Calculated properties

Compound & Space group & Functional & Remark & Bulk modulus [GPa] \\
\hline
Zn$_{2}$Cd$_{2}$SrBa & No. 164 & GGA-PBEsol & - & 33 \\
Zn$_{2}$Ca$_{3}$Na & No. 99 & PET-OMat-S (machine-learned potential) & - & 16 \\
CoGa2 & P4/mmm & rev-vdW-DF2 & - & 125 \\
BiYNa$_{2}$Te$_{3}$Se & No. 6 & GGA-PBEsol & - & 32 \\
LaSc4 & I4/mmm & r2SCAN meta-GGA & - & 45 \\
InAu$_{2}$Pd & No. 123 & r2SCAN meta-GGA & - & 144 \\
GaIn$_{5}$N$_{4}$As$_{2}$ & No. 1 & PET-OMat-S (machine-learned potential) & - & 89 \\
LiRbS & No. 129 & GGA-PBEsol & - & 27 \\
Fe5Pb & P-3m1 & PET-OMat-S (machine-learned potential) & - & 110 \\
SnCoCd$_{2}$ & No. 194 & r2SCAN meta-GGA & - & 94 \\
PtHfS$_{2}$Se$_{2}$ & No. 8 & PET-MAD-S 1.6+D3(BJ) (machine-learned potential) & doubtful: the cells may differ in a second way, such as a distortion that only some of them made, so their differences needn't come from the stated change & 38 \\
ThHfSi$_{2}$O$_{8}$ & No. 119 & GGA-PBEsol & - & 197 \\
AgCaSeCl & No. 166 & rVV10 & - & 36 \\
Ga$_{4}$InAs$_{3}$Sb$_{2}$ & No. 160 & GGA-PBEsol & - & 58 \\
MnTi$_{3}$Ta$_{2}$ & No. 166 & MACE-MPA-0 (machine-learned potential) & - & 168 \\
CdAg$_{2}$GeTe$_{4}$ & No. 121 & PET-OMAD-S+D3(BJ) (machine-learned potential) & - & 50 \\
K2MgPbTe4 & I-42m & GGA-PBEsol & - & 19 \\
Co$_{4}$AgNb & No. 216 & PET-OMat-S (machine-learned potential) & - & 170 \\
Ni$_{4}$BC & No. 123 & PET-OMat-S (machine-learned potential) & - & 242 \\
Ag$_{2}$ScY & No. 225 & HSE06 hybrid DFT & - & 74 \\
Hf$_{4}$AsSnN$_{2}$ & No. 187 & PET-OMat-S (machine-learned potential) & - & 161 \\
SnIn$_{2}$CdAs$_{4}$ & No. 121 & PET-MAD-S 1.6 (machine-learned potential) & - & 54 \\
Ag2CuSn & Imm2 & GGA-PBEsol & - & 107 \\
ZnNi$_{2}$Pd & No. 123 & GGA-PBEsol & - & 190 \\